First-principles data

r²SCAN+rVV10 predicts that F in place of O at the 180° domain wall on (100) in polar orthorhombic (Pca21) Hf0.5Zr0.5O2 (with the tetragonal pattern reversed and the polar layers in register, cations ordered in planes that alternate along c, charge +1, defect at (0.25, 0.75, 0.25) of the non-polar parent's cell, 3-fold O site, one defect per 51 Å² of wall) has a minimum bond length at F in the minimum-energy configuration at the domain wall of 2.11 Å, a Bader charge of F at its most stable site at the domain wall of -0.81 e, a min. F bond length (preferred domain) of 2.13 Å and a net atomic charge of F from Bader analysis, preferred domain of -0.82 e.
transition-state theory on optB88-vdW//r²SCAN+rVV10 gives the reaction RuCpEt(CO)2 → Ru(C5H5)(CO)2* + Et* (RuCpEt(CO)2 = dicarbonyl(cyclopentadienyl)(ethyl)ruthenium) on pristine Mo(110) (10 Pa gas pressure, 1.12 nm² cell) (remark: r2SCAN+rVV10 missed its lab check on sticking probabilities; with estimated vibrations) a log k (base 10, k in s⁻¹) for the surface reaction from the adsorbed state at 250 °C of 8.5.